Calculated properties

We ran HSE06 hybrid DFT on Sb-site P (P_Sb) in orthorhombic Sb₂Se₃ (4c Wyckoff site, 6 Se neighbors at an average of 2.95 Å, chemical potentials referenced to the elemental phases (Δμ_i = 0)) (remark: not checked against measurements) and found that its ΔE_f(q = +2) with the Fermi energy at the VBM is 0.13 eV.